Computed values

| Crystal | Space group | Theory | Remark | Magnetization M [Bohr magnetons per atom] |
|---|---|---|---|---|
| 1T-silicon ditelluride | - | optB86b-vdW | - | 0.00 |
| Zn(OH)2 | P212121 | r2SCAN+D4 | - | 0.00 |
| Li3CrV4O8 | C2/m | r2SCAN+U | - | 0.19 |
| CuIn3Sb2Te2 | P-4m2 | HSE06+D3 | - | 0.00 |
| beta-niobium oxynitride | - | r²SCAN | - | 0.00 |
| Ba7In3O2 | Cmmm | r2SCAN+rVV10 | the magnetic order is undecided | 0.05 |
| SrMg2O3 | Immm | r2SCAN0 | - | 0.00 |
| InSnTe | R-3m | r2SCAN+rVV10 | - | 0.00 |
| potassium hexafluoromolybdate(III) | Fm-3m | r2SCAN+U | the magnetic order is undecided | 0.30 |
| PbMg2O4 | Fd-3m | r²SCAN | - | 0.00 |
| calcium-ferrite-type CaCo2O4 | - | r2SCAN+U | - | 0.00 |
| MgHfAl4 | F-43m | r²SCAN | - | 0.00 |
| BiBr2Cl | C2/m | HSE06+D3 | - | 0.00 |
| AgIn3As2Te2 | P-4m2 | HSEsol | - | 0.00 |
| Lu2InC | P6_3/mmc | r²SCAN | - | 0.00 |
| Mg2CdO3 | Immm | r2SCAN+rVV10 | - | 0.00 |
| FeN3O3Cl | P6_3mc | r2SCAN+U+rVV10 | - | 0.00 |
| arsenic selenide | P2_1/c | HSE06+D3 | - | 0.00 |
| Cu2SiSe3 | Cc | optB88-vdW | - | 0.00 |
| Cu2InBSe4 | I-42m | r²SCAN | - | 0.00 |
| BaMgTe2O7 | Ama2 | HSE06 | - | 0.00 |
| CsCuO | Cmcm | r2SCAN+U | - | 0.00 |
| LaPt8As2 | C2/m | r²SCAN | - | 0.00 |
| monobasic lead sulfate | C2/m | HSE06 | - | 0.00 |